First-principles data

Compound; Space group; System; Method; Remark; Result
attack of HF2⁻, accompanied by NH4⁺, that cleaves the Sn–O bond of Sn(OH)3-OSn(OH)3 (a molecular model of SnO2) in water; -; 3 further explicit waters, etchant at 1 mol/L, its parts already together, a path on which the metal first binds the new group; r²SCAN-D4/SMD//B3LYP-D4; "this method missed its lab check; the metal has fewer neighbors than in many solids, so may react far more easily than its film; the metal may hold too few waters; ωB97M-V's barriers on metals are below measured ones; forms with a further bridge, which can be much lower, were left out"; "effective activation Gibbs energy at 25 °C (maximum rise above the lowest preceding minimum, reactants included) 49.9 kJ mol⁻¹; lg(k/s⁻¹) per bond from Eyring theory at 25 °C and c(preassociated etchant) = 1 mol/L 4.1"
an isolated pair of neutral Si and Ru atoms; -; lowest electronic state found, head-on collision, by centre-of-mass energy; scalar-relativistic r²SCAN; not checked against measurements; "distance of closest approach at 1000 eV 0.525 Å; distance of closest approach at 3000 eV 0.3549 Å"
4H-SiC; P63mc; vanadium (V, which isn't a vacancy) on Si's site next to interstitial F, 4H polytype, charge +2, Cs symmetry, atom: the defect's F, with 1 C and 1 V as neighbours; r2SCAN meta-GGA; -; "ω_E (stiffest axis, all other atoms clamped) 758 cm^-1; middle principal Einstein frequency of the atom with the rest of the lattice held fixed 194 cm^-1; ν̃_E (softest axis, all other atoms fixed) 164 cm^-1"
H loss from cyclo[C(CH2CH3)(O)CHCCHCH]* to the surface, giving cyclo[C(CH2CH3)(O)CCCHCH]* + H*, on Rh(211); -; -; harmonic transition-state theory on optB88-vdW//rev-vdW-DF2; the same calculation in rev-vdW-DF2 missed its lab check on barriers; "log10 of the forward rate coefficient in s⁻¹ at 200 °C 8.2; log10 of the forward rate coefficient in s⁻¹ at 300 °C 9.2; log10 of the forward rate coefficient in s⁻¹ at 400 °C 9.9; common logarithm of the rate constant of the back reaction in s⁻¹ per site, at 300 °C and unit coverages 6.4"
H-passivated Si0.5Ge0.5(001)-2×1, except at the reaction site; -; reaction Si2H6(g) → SiH3* + SiH3* (dissociative adsorption) at the two atoms of one dimer (bare Si and bare Si), 2.46 nm² cell; rev-vdW-DF2//r²SCAN+rVV10; "not checked against measurements; one random arrangement of the alloy"; "binding energy before reaction (negative if bound) -0.44 eV; energy change on going from the separated reactants to the product -2.40 eV"
[Cr(HO2)(H2O)5]2+ = [Cr(HO2)(OH)(H2O)4]+ + H+ (aqueous); -; ligand, in any protonation state: peroxide; LC-ωPBE-D3(BJ)/SMD//B3LYP-D4 with no outer waters and a literature proton hydration energy; "the same calculation in ωB97M-V/SMD missed its lab check; the method's mean absolute error on like measurements is 4.1 log units"; pK_a at 25 °C 2.1
amorphous InGaZnO4 of low density (5.24 g/cm³); -; "Zn atom (neighbours O at 1.91, 1.93 and 2.08 Å; H at 1.61 Å; nearest metal Zn at 2.83 Å; 1.61 Å from the defect) at interstitial H (charge -1; as H on metal; nearest metals Zn at 1.6 Å, Zn at 1.7 Å, Ga at 3.0 Å, In at 3.1 Å and Zn at 3.1 Å)"; HSE06 ΔSCF on r²SCAN geometries; "not checked against measurements; a learned potential made the glass; usually not the lowest form at this charge; includes a lasting rearrangement of the glass; without the cell's charged background, about 0.2 eV higher per unit of positive charge"; Zn 2p core-level shift (CLS) from the mean Zn binding energy in the pristine film -0.47 eV
an O vacancy in amorphous Ga2O3; -; 180-atom sample no. 2; r2SCAN meta-GGA; "a learned potential made the glass; not checked against measurements"; long-range migration barrier from the lowest-energy site, charge state +2 1.85 eV
gallium arsenide; -; substitutional S impurity at the As site (S_{As}), charge +1, atom: Ga with 3 As at 2.44 Å and 1 S at 2.49 Å, 2.5 Å from the defect; PBEsol ΔSCF on r²SCAN geometries; "such values missed their lab check, which had only other elements; one k-point can split like atoms by about 0.3 eV"; Ga 2p core-level shift relative to the perfect crystal 0.57 eV
complexation equilibrium Au(CH4N2S)(H2O)⁺ + CH4N2S = Au(CH4N2S)2⁺ + H2O in aqueous medium; -; ligand, in any protonation state: thiourea; PBE0-D3(BJ)/SMD//B3LYP-D4 with no outer waters; "the same calculation in ωB97M-V/SMD missed its lab check; the method's mean absolute error on like measurements is 8.8 log units"; log10 of the association constant at 25 °C 14.8
wurtzite AlN; P63mc; As on Al's site, charge -3, spin 1/2, about C1 symmetry, nucleus: As with 1 N at 2.01 Å and 2 Al at 2.52 to 2.58 Å, part of the defect and with the most spin; PBEsol on HSE06 geometries; this charge is never the stable one; "⁷⁵As NQCC -296 MHz; Voronoi spin population of the atom 0.411 electrons"
H abstraction from AlH(N(CH3)3)* by the Ni(111) surface giving Al(N(CH3)3)* + H*; -; -; harmonic transition-state theory on rev-vdW-DF2; this method missed its lab check on barriers; common logarithm of the rate constant of the back reaction in s⁻¹ per site, at 300 °C and unit coverages 10.8
amorphous Al2O3 surface bearing 7.2 OH groups per nm²; -; "reaction O-H* + MoOCl4 → O-MoOCl3* + HCl at a full inhibitor layer of acetylacetone (enol) (bound by Hacac + OH* → C5H7O2* + H2O; 3.6 per nm²), 1.11 nm² cell, gas at 10 Pa"; transition-state theory on r²SCAN+rVV10; "not checked against measurements; a product has no bond to the surface, and might desorb; from a constrained structure, not a true saddle; one patch of a glass that a learned potential made; the slab has a lower form; with estimated vibrations"; log10 of the reverse rate constant in s⁻¹ at 400 °C 10.8
reaction MoH* + H* → Mo* + H2* on Si-terminated hexagonal MoSi2(10-11); -; -; rev-vdW-DF2; this method puts whole depositions too far uphill; reaction energy relative to isolated adsorbed species, without coadsorbate interactions 0.60 eV
Si substituting for W at the (114)[1-10] symmetric tilt grain boundary in C11b WSi2; -; substituting for W on the boundary plane, one antisite atom per 0.82 nm²; r2SCAN meta-GGA; "not checked against measurements; the antisite atom relaxes over 1 Å off that site"; bulk-to-segregation-site energy difference for the solute, substitutional in bulk WSi2 as reference (negative = exothermic segregation) -3.03 eV
zinc-blende InSb; F-43m; Mg on In's site, with the pure elements as reservoirs; rev-vdW-DF2 with HSE06 band edges; "an unsure finite-size correction; not checked against measurements"; "formation energy with the Fermi level at midgap -0.09 eV; favoured charge state with the Fermi energy at the middle of the band gap -1 e"
Fe(H2PO2)(H2O)5²⁺ (aq); -; "octahedral, sextet, ligand bound by 1 O; ligand, in any protonation state: hypophosphite"; ωB97M-V/SMD//B3LYP-D4 with no outer waters; -; "ε_HOMO -10.982 eV; energy of the lowest unoccupied molecular orbital (which may be diffuse) -2.105 eV; ΔG_solv (implicit solvent) -967.7 kJ mol⁻¹; electric dipole moment μ (centre-of-mass origin) 16.16 D"
CHNC* → CH* + CN* on Mo(111); -; -; harmonic transition-state theory on RPBE//rev-vdW-DF2; -; "log10 of the forward rate coefficient in s⁻¹ at 200 °C 4.8; log10 of the forward rate coefficient in s⁻¹ at 300 °C 6.3; log10 of the forward rate coefficient in s⁻¹ at 400 °C 7.3; common logarithm of the rate constant of the back reaction in s⁻¹ per site, at 300 °C and unit coverages -1.1"
bare (100) face of TiN; -; "reaction Ru(EtCp)2 → C14H17Ru* + H* (by C-H scission, on the surface's metal atoms; Ru(EtCp)2 = bis(ethylcyclopentadienyl)ruthenium) at a full inhibitor layer of CF3COOH (bound by CF3COOH → C2O2F3* + ½ H2; 5.6 per nm²), 1.78 nm² cell"; rev-vdW-DF2//r²SCAN+rVV10; "not checked against measurements; from a constrained structure, not a true saddle"; "saddle-point energy relative to the isolated reactants 3.80 eV; E_a from the adsorbed state 4.50 eV; ΔE_TS, inhibited minus uninhibited surface, each at its best site 3.32 eV"
half-cell reaction [SbF(OH)5]⁻ + 2 H⁺ + 2 e⁻ ⇌ [SbF(OH)3]⁻ + 2 H2O (aqueous); -; -; PBE0-D3(BJ)/SMD//B3LYP-D4 with no outer waters; "the same calculation in ωB97M-V/SMD missed its lab check; the method's mean absolute error on like measurements is 0.38 V"; E° vs SHE 0.49 V
amorphous In-Ga-Zn oxide (In:Ga:Zn = 2:1:1); -; "O atom (bonded to 2 In and 1 Zn; to 2 In and 2 Zn without the defect; 3.50 Å from the defect) at an O vacancy (charge 0; the missing O was bonded to 2 In and 2 Zn; nearest metals Zn at 1.6 Å, In at 1.9 Å, In at 2.2 Å, Zn at 2.4 Å and In at 3.5 Å)"; r2SCAN meta-GGA; "such values missed their lab check; a learned potential made the glass"; "NQCC C_Q for ¹⁷O -5.39 MHz; asymmetry η_Q of the quadrupole coupling tensor 0.86"
magnesium oxide; -; vacant Mg site neighboring an interstitial H atom (Va_{Mg}–H_{i}), charge +1, spin 1, about Cs symmetry, nucleus: H with 1 O at 0.98 Å, part of the defect, 3.14 Å from the atom with the most spin; HSE06 hybrid DFT; HSE06, which gave the structure, may spread the hole too far; "¹H isotropic hyperfine coupling constant 0.22 MHz; ¹H anisotropic hyperfine constant b (A∥ = a + 2b) 1.96 MHz; Voronoi spin population of the atom -0.004 electrons"
adsorbate-free CoSi2(111) cut to expose an intact Si-Co-Si sandwich layer; -; "C atom (in C2H8NSi; bonded to 3 H and N; one of 2 alike) of reacted SiH3(NMe2) (split into C2H8NSi (on Co and Si) and H (on Co and Si)), coverage 0.91 per nm²"; r²SCAN ΔSCF on r²SCAN+rVV10 geometries; "its lab check passed, but had no case like this; other products may be lower"; C 1s binding energy (referenced to the Fermi level, calibrated to one measured line) 285.61 eV
oxygen vacancy in 2:3:1 amorphous In-Ga-Zn oxide (In:Ga:Zn cation ratio); -; 174-atom sample no. 6; HSE06 + transition-state theory with r²SCAN prefactors; "a learned potential made the glass; not checked against measurements; a lower path may be missing"; "log10 D (cm²/s) at 100 °C, q = +2 -24.8; log10 D (cm²/s) at 200 °C, q = +2 -19.9; log10 D (cm²/s) at 300 °C, q = +2 -16.7; log10 D (cm²/s) at 400 °C, q = +2 -14.4"